Calculated properties

[TASK on r2SCAN geometries] P63mc phase of GaN incorporating 2.7×10²¹ Si atoms per cm³ in place of 6.25% of its N atoms, periodic array of neutral dopants, at the undoped r2SCAN lattice, no spin-orbit coupling (remark: not checked against measurements; one dopant per cell can't show mixed charge states): number of free carriers per dopant in the host's bands = 0.00